Simulation summary

At the HISS level, ZnVO3 [Cmcm] shows an orientationally averaged effective hole mass (harmonic average) of 3.449 m0 and a maximum spin magnetic moment on a single atom of 0.786 μB. At the PBEsol level, AgLi2AsS4 [I-42m] shows an orientationally averaged effective hole mass (harmonic average) of 1.327 m0, a Hill-averaged shear modulus GH of 13.74 GPa, a VRH-averaged elastic modulus E of 37.13 GPa, an elastic stiffness coefficient c11 of 58.65 GPa and an elastic stiffness coefficient c12 of 41.95 GPa. According to optB88-vdW, K2Cd2SSe2 [No. 12] (remark: doubtful) has an orientationally averaged effective hole mass (harmonic average) of 1.239 m0. At the MS1 level, SrSn2Br5Cl [No. 8] (remark: doubtful) shows an orientationally averaged effective hole mass (harmonic average) of 1.877 m0. According to MS2, Al5N2P3 [Imm2] has an orientationally averaged effective hole mass (harmonic average) of 0.487 m0. According to r2SCAN, Mg6CdO7 [No. 139] has an orientationally averaged effective hole mass (harmonic average) of 0.629 m0. At the PBEsol level, In2TeS4 [No. 87] (remark: doubtful) shows an orientationally averaged effective hole mass (harmonic average) of 2.144 m0. According to PBEsol, AgZn2AlS4 [I-42m] has an orientationally averaged effective hole mass (harmonic average) of 0.532 m0, a Hill-averaged shear modulus GH of 28.06 GPa, a VRH-averaged elastic modulus E of 75.08 GPa, an elastic stiffness coefficient c11 of 100.4 GPa, an elastic stiffness coefficient c12 of 65.21 GPa and an elastic stiffness coefficient c13 of 65.99 GPa.